* the coincidence interface of C54 TiSi2(001) with N-terminated TiN(111), matched at 7:19 surface cells, rotated by 4.2°, TiN strained by -3.1% and -3.6%, with a the shortest axis and c the longest: r2SCAN (remark: an idealized interface; the partner is strained, as a thick film wouldn't be; a lower structure may exist) closest Si-N contact distance between the two sides of the interface 1.71 angstrom, closest Si-Ti contact distance between the two sides of the interface 2.63 angstrom, closest Ti-N contact distance between the two sides of the interface 1.96 angstrom, shortest Ti-Ti distance across the interface 2.81 Å